{"compound": "Ni(acac)2 adsorbed on Ni(111)", "system": "acac: acetylacetonate", "method": "rev-vdW-DF2", "ΔE_ZPE,ads [eV]": -0.12, "net Bader charge of the adsorbate [e]": -0.90, "work function shift on adsorption at 1 adsorbate per 1.32 nm² [eV]": -1.23, "highest harmonic vibrational frequency of the adsorbate [cm-1]": 3038}
{"compound": "periodic (001) heterostructure of alternating SrTiO3 and BaTiO3 perovskite layers", "system": "2 and 2 cation planes in turn, stress-free, space group Cm, pseudocubic axes a ≤ b, single domain at 0 K and fixed strain", "method": "r2SCAN+rVV10 with PBEsol's Born charges and ε∞", "remark": "this method missed its lab check; functionals disagree over twofold along one direction; the cell is polar, so this may be a frozen ferroelectric's response; omits the quantum motion that keeps real SrTiO3 non-polar", "smallest eigenvalue of the static dielectric tensor": 52.9, "median eigenvalue of the static permittivity tensor εs": 113, "largest eigenvalue of the static dielectric tensor": 147}
{"compound": "SiGe (F-43m) with Bi on 3.7% of the Ge sites (8.7×10²⁰ cm⁻³)", "system": "ordered alloy, periodic array of neutral dopants, at the undoped r2SCAN lattice, no spin-orbit coupling", "method": "LAK on r2SCAN geometries", "remark": "not checked against measurements", "dopant-induced VB edge shift (host-core reference) [eV]": -0.026, "valence-band-edge spectral weight after doping [%]": 99, "Bi share of the VB edge [%]": 3.4, "conduction-band shift ΔEc relative to the undoped crystal, aligned at the host cores [eV]": -0.092, "unfolded spectral weight of the conduction band minimum [%]": 92, "fraction of the conduction band edge state on bismuth [%]": 6.3}
{"compound": "O-covered TiN(111) (1 ML O in the sites the next N layer would occupy), 1/3 of the O carrying H", "system": "reaction O-H* + Hf(NMe2)4 → O-Hf(NMe2)3* + HNMe2 (with further changes of bonds; Hf(NMe2)4 = tetrakis(dimethylamido)hafnium), lateral cell area: 0.93 nm²", "method": "optB88-vdW//r2SCAN+rVV10", "remark": "not checked against measurements; other bonds change too; the gaseous product is hardly bound there", "reaction energy to the adsorbed products, relative to the separated reactants [eV]": -3.14}
{"compound": "hydrogenated amorphous silicon carbon nitride (SiCN:H) with 39 at.% H (model composition Si36N22C28H54)", "system": "one CO2 molecule, guest in the most stable position of one cell, its centre 2.77 Å from the nearest atom of the empty glass, nearest guest–host pair O–H at 2.52 Å", "method": "r2SCAN+rVV10", "remark": "not checked against measurements; the glass is a bond-switching model; for the intact gas, which may also react with the glass", "solution energy (relative to the free gas, negative if bound) [eV]": -0.47, "change in zero-point energy on dissolution [eV]": 0.02}
{"compound": "O vacancy occupied by a single H atom in a-InGaZnO4", "system": "H bound to a pair of Zn atoms at distances of 1.67 and 1.70 Å, q = 0, no O closer to H than the one at 2.47 Å", "method": "DFT-r2SCAN", "remark": "a learned potential made the glass", "Bader charge of H [e]": -0.47}
{"compound": "amorphous Si3N4 with 4.3 NH2 and 4.3 NH per 100 Å² of surface", "system": "reaction [CH3O3S]* + HfCp(NMe2)3 → NMe2* + [CH3O3S]Hf(C5H5)(NMe2)2 (HfCp(NMe2)3 = (cyclopentadienyl)tris(dimethylamido)hafnium) at a full inhibitor layer of methanesulfonic acid (bound by MeSO3H + NH2* → CH3SO3* + NH3; 3.4 per nm²), less one molecule per cell,, lateral cell area: 1.16 nm²", "method": "rev-vdW-DF2//r2SCAN+rVV10", "remark": "not checked against measurements; a higher saddle may lie on the way; an unconfirmed saddle; its edge-sharing tetrahedra may be unusually reactive; one patch of a glass that a learned potential made; the slab has a lower form", "apparent activation energy relative to the separated reactants [eV]": 2.44, "Ea from the adsorbed state [eV]": 3.30}
{"compound": "gaseous AsF2Cl", "system": "name: chlorodifluoroarsine", "method": "ωB97X-D3(BJ)", "ZPE correction [eV]": 0.162}
{"compound": "decomposition of Al(C2H5)3* to Al(C2H5)2* + C2H5* on the (110) face of NiAl terminated by both aluminum and nickel and carrying 12.8 Al adatoms per square nanometer", "system": "simulation cell of 0.94 nm² in the surface plane", "method": "harmonic transition-state theory on rev-vdW-DF2", "remark": "this method missed its lab check on clean surfaces' barriers; no saddle, as the path falls straight to the products; may be too fast, as any rise to the separated fragments isn't counted", "base-10 logarithm of the reactive sticking coefficient at 300 °C": 0.0}
{"compound": "gas-phase dissociation EtCOMe → CH3C(O)CH2 + CH3", "system": "parent molecule: 2-butanone", "method": "ωB97M-V//ωB97X-D3(BJ)", "remark": "not checked against measurements", "0 K bond dissociation energy [eV]": 3.58}
{"compound": "Ru adatom defect in free-standing monolayer WS2 (2H phase)", "method": "rev-vdW-DF2", "remark": "not checked against measurements", "formation energy of the neutral defect relative to hcp Ru [eV]": 4.28}
{"compound": "m-ZrO2(010) with TiN(001) top and bottom electrodes and 5.5 additional O atoms per nm²", "system": "H on O's site (2.0 Å into the monoclinic ZrO2(010) from the electrode's outer plane; nearest its centre are H at 0.0 Å, O at 1.0 Å and O at 1.4 Å) in a stack", "method": "PBEsol on r2SCAN geometries", "remark": "atoms' shifts narrowly missed their lab check; one small model of the interface; includes a wider rearrangement of the stack; atoms move off their sites", "initial-state Ti 2p XPS shift produced by the defect at a single atomic site 2.7 Å from its center [eV]": 0.10, "initial-state O 1s XPS shift produced by the defect at a single atomic site 2.8 Å from its center [eV]": -0.06, "initial-state O 1s XPS shift produced by the defect at a single atomic site 2.9 Å from its center [eV]": 0.22, "initial-state N 1s XPS shift produced by the defect at a single atomic site 2.9 Å from its center [eV]": 0.25, "initial-state Zr 3d XPS shift produced by the defect at a single atomic site 3.0 Å from its center [eV]": 0.18, "initial-state Zr 3d XPS shift produced by the defect at a single atomic site 3.1 Å from its center [eV]": -0.32}
{"compound": "bare hexagonal La2O3(0001) surface", "system": "surface O atom (bonded to H and 3 La; donating an H bond to O; 0.4 Å above the adsorbate-free surface's top heavy atom) beside reacted MeOH (split into CH3O (on La) and H (on La and O)), adsorbate coverage of 0.83 per nm²", "method": "HSE06 ΔSCF on r2SCAN+rVV10 geometries", "remark": "its lab check passed, but had no case like this; other products may be lower; a little less sure, as it converged slowly", "O 1s binding energy (referenced to the vacuum level of the adsorbate-free surface, calibrated to one measured line) [eV]": 535.30}
{"compound": "distorted cubic TaN(100) without adsorbates", "system": "N atom (bonded to H and 2 Si, and to Ta of the surface) of intact adsorbed SiMe3(NHSiMe3), adsorbate coverage of 0.65 per nm²", "method": "r2SCAN ΔSCF on r2SCAN+rVV10 geometries", "remark": "its lab check passed, but had no case like this; the thin slab distorts; the surface is metastable, as it has a lower form; the slab is probably too thin, so it may be 0.4 eV off; at best metastable, as a reacted form is lower", "N 1s initial-state shift vs. the substrate line [eV]": -0.07}
{"compound": "the gas-phase reaction Sc(Me-amd)Cp2 → ScCp2 + Me-amd", "system": "Me-amd: N,N'-dimethylacetamidinate", "method": "ωB97M-V//PBE0-D3(BJ)", "remark": "not checked against measurements; unsure, as CCSD(T) disagrees", "enthalpy of reaction at 298 K [kJ mol⁻¹]": 433.4}
{"compound": "isolated Ne⁰–Cr⁰ atom pair", "system": "lowest state found, E(AB) − E(A) − E(B)", "method": "scalar-relativistic r2SCAN", "remark": "not checked against measurements", "interaction energy ΔE_int at 2.6 Å [eV]": 0.115, "interaction energy ΔE_int at 2.8 Å [eV]": 0.061}
{"compound": "reaction Co(iPr-dad)2(g) + SiHCl3(g) → CoSi(s) + 2 CH3CN(g) + C2H4(g) + 5 C2H2(g) + 2 H2(g) + 3 HCl(g) + 2 NH3(g)", "system": "iPr-dad: 1,4-diisopropyl-1,4-diazabutadiene", "method": "RPBE//rev-vdW-DF2", "remark": "this method missed its lab check, putting depositions too far uphill", "reaction energy (electronic) [eV]": 13.50, "ΔrG at 200 °C, pi = 1 bar for every gas [eV]": 2.42, "ΔrG at 300 °C, pi = 1 bar for every gas [eV]": 0.42, "ΔrG at 400 °C, pi = 1 bar for every gas [eV]": -1.59}
{"compound": "gas-phase reaction Pt(tfac)2 → Pt(tfac) + tfac", "system": "tfac: trifluoroacetylacetonato", "method": "a collision-limit estimate on CCSD(T)//PBE0-D3(BJ)", "remark": "not checked against measurements", "upper limit of log10 k∞ (k∞ in s⁻¹) at 200 °C": -29.9, "upper limit of log10 k∞ (k∞ in s⁻¹) at 300 °C": -20.7, "upper limit of log10 k∞ (k∞ in s⁻¹) at 400 °C": -14.3}
{"compound": "gaseous Sb(SiH3)⁻", "system": "doublet, anion of: (silyl)antimony", "method": "ωB97X-D3(BJ)", "Hirshfeld partial charge on antimony [e]": -0.64, "summed Hirshfeld charge of the atoms in the silyl ligand [e]": -0.36, "Hirshfeld spin on Sb": 0.89, "spin population on the SiH3 fragment from Hirshfeld analysis": 0.11}
{"compound": "polar orthorhombic (Pca21) HfO2 with Mg on 3.12% of the cation sites and compensating vacancies on 1.56% of the O sites", "system": "(001) thin film, +1% epitaxial strain, one Hf31MgO63 SQS supercell, lowest unconstrained path found for ferroelectric switching of 32 f.u.", "method": "HSE06 on r2SCAN+rVV10 geometries", "remark": "not checked against measurements; the path passes a structure below both polar states", "barrier height for polarization switching [meV per formula unit]": 36.5}
{"compound": "rs-AlN with 4.17 cation% Ca and 2.08 cation% Ta", "system": "zero pressure, one Al45Ca2TaN48 SQS", "method": "DFT-r2SCAN", "remark": "the same calculation in r2SCAN+rVV10 missed its lab check", "relative energy (wurtzite phase = 0) [meV per formula unit]": 337.8}
{"compound": "rearranged form of bare monoclinic HfO2(001)", "system": "recoil ejection of Hf from the surface, Hf recoil perpendicular to and away from the surface, site 0.92 Å below the outermost atom, 5 Hf–O surface bonds, cell area 1.06 nm², 0 K", "method": "RPBE on r2SCAN geometries", "remark": "not checked against measurements", "energy to remove a neutral Hf atom to infinity without relaxation [eV]": 21.19}
{"compound": "aqueous cleavage of the Si-O bond of Si(OH)3-OAl(OH)3⁻ (a cluster model of a silicate of Al) by HF2⁻", "system": "3 additional explicit water molecules, 1 M etchant, associative mechanism", "method": "ωB97M-V/C-PCM//B3LYP-D4", "remark": "this method missed its lab check; the change with temperature is unreliable; continuum solvation is poor at so high a charge; the metal has fewer neighbors than in many solids, so may react far more easily than its film; the metal may hold too few waters; forms with a further bridge, which can be much lower, were left out", "log10(k_Eyring/s⁻¹) per bond at 80 °C with 1 mol/L etchant": 2.2}
{"compound": "otherwise hydrogen-terminated Si(110) surface", "system": "band of the Ge-H stretch of GeH bonded to Si (one mode per cell) at the reacting site after the step GeH3* → GeH* + H2(g) (at two bonded surface atoms (Si-GeH3 and Si-H)), lateral cell size 1.3 nm²", "method": "rev-vdW-DF2", "remark": "the product may have lower forms", "mean internuclear distance r of the bonds taking part in the stretch [Å]": 1.597}
{"compound": "an isolated pair of neutral Ti and Cu atoms", "system": "lowest electronic state found", "method": "scalar-relativistic r2SCAN", "E(HOMO) at a distance of 1.1 Å [eV]": -3.88, "E(HOMO) at a distance of 1.2 Å [eV]": -3.74, "E(HOMO) at a distance of 1.3 Å [eV]": -3.57, "E(HOMO) at a distance of 1.4 Å [eV]": -3.38, "E(HOMO) at a distance of 1.5 Å [eV]": -3.20, "E(HOMO) at a distance of 1.6 Å [eV]": -3.03}
{"compound": "hydroxylated wurtzite ZnO(0001), with 5.6 bridging OH per nm²", "system": "reaction OH* + aniline → NHPh* + H2O, 1.08 nm² cell, gas at 10 Pa", "method": "transition-state theory on r2SCAN+rVV10", "remark": "not checked against measurements; the polar slab has an unscreened field", "Ea for desorption of the gaseous product (Arrhenius, 250 °C) [eV]": 0.99, "log₁₀ of the Arrhenius prefactor for desorption of the gaseous reaction product, in s⁻¹, at 250 °C": 16.5, "log10[k_des(product) (s⁻¹)] at 250 °C": 6.9}
{"compound": "amorphous In-Ga-Zn-O (In:Ga:Zn = 5:1:6)", "system": "Zn atom (neighbours O at 1.90, 1.93, 2.06 and 2.33 Å; H at 1.99 Å; nearest metal Zn at 2.89 Å; 1.99 Å from the defect) at interstitial H (charge 0; as H on metal; nearest metals Zn at 1.7 Å, Zn at 2.0 Å, Zn at 2.5 Å, In at 2.6 Å and Zn at 3.0 Å)", "method": "HSE06 on r2SCAN geometries", "remark": "a learned potential made the glass; the structure isn't a minimum in HSE06; the isotropic part lacks core polarization; this form is never the stable one in HSE06", "isotropic HFCC of ⁶⁷Zn [MHz]": -27.7, "⁶⁷Zn HFC tensor principal value of least magnitude [MHz]": -21.4, "⁶⁷Zn hyperfine principal value (intermediate in magnitude) [MHz]": -28.1, "largest-magnitude principal value of the ⁶⁷Zn hyperfine tensor [MHz]": -33.6}
{"compound": "surface reaction cyclo[CH2CH2CH2CH2CH2CH](ads) → cyclo[CH2CH2CH2CH2CHCH](ads) + H(ads) on Cu(111)", "method": "harmonic transition-state theory on rev-vdW-DF2", "remark": "this method missed its lab check on barriers", "decadic logarithm of the forward rate coefficient in s⁻¹ at 200 °C": 6.0, "decadic logarithm of the forward rate coefficient in s⁻¹ at 300 °C": 7.3, "decadic logarithm of the forward rate coefficient in s⁻¹ at 400 °C": 8.3, "log10 of the reverse rate constant in s⁻¹ at 300 °C, per site at unit coverages": 4.9}
{"compound": "amorphous Ga-Zn-O with Ga:Zn = 1:1", "system": "O vacancy (charge +1; the missing O was bonded to 2 Ga and 1 Zn; nearest metals Ga at 1.7 Å, Ga at 1.9 Å, Zn at 2.6 Å, Zn at 2.8 Å and Ga at 3.3 Å)", "method": "LAK on r2SCAN geometries", "remark": "not checked against measurements; a learned potential made the glass; it may ionize in a larger cell; this form is never the stable one in HSE06", "standard deviation of the full EPR spectrum due to In, Ga and H hyperfine splittings [mT]": 58.8, "standard deviation σ of the entire In, Ga and H hyperfine pattern in ESR after removing the nucleus with the largest contribution [mT]": 9.4, "normalized participation ratio of the spin density (~160-atom cell)": 0.049}
{"compound": "an isolated pair of neutral P and Ca atoms", "system": "lowest electronic state found, head-on collision, by centre-of-mass energy", "method": "scalar-relativistic r2SCAN", "remark": "not checked against measurements", "r_min at 1000 eV [Å]": 0.4408, "r_min at 3000 eV [Å]": 0.2824}
{"compound": "beta-silicon carbide", "system": "substitutional Nb impurity at the Si site", "method": "DFT-HSE06", "remark": "a further charge may be stable", "most positive stable charge state [e]": 1, "q_min (lowest stable charge state) [e]": 0.00}
{"compound": "wurtzite Al0.75Sc0.25N doped with 16.7% Ga on the cation sites", "system": "stress-free, single Al28Sc12Ga8N48 special quasirandom structure, collective polarization reversal through the hexagonal-BN-like intermediate", "method": "DFT-r2SCAN", "remark": "the same calculation in r2SCAN+rVV10 missed its lab check; real films switch at far lower fields", "intrinsic Ec from the steepest slope of the path (forward) [MV/cm]": 22.3, "Ec,int from the path's maximum slope, backward direction [MV/cm]": 21.7}